We ran r2SCAN+rVV10 on bixbyite-type In2O3(111) with 1.7 HCl per nm² adsorbed on the clean surface (1.78 nm² cell) (remark: from a provisional projection) and found that its average Cl–In ICOHP of added Cl bonded to 2 In is -2.76 eV and its ICOBI bond index of the Cl–In bonds, averaged over added Cl with In coordination number 2 is 0.38. When initially clean InP(110) after adsorption of 10.9 Cl atoms per nm² (1.47 nm² cell) is calculated with r2SCAN+rVV10 (remark: a rebuilt layer, which a real surface needn't reach; from a provisional projection), the average Cl–In ICOHP of added Cl bonded to 2 In is -3.21 eV and the ICOBI bond index of the Cl–In bonds, averaged over added Cl with In coordination number 2 is 0.45.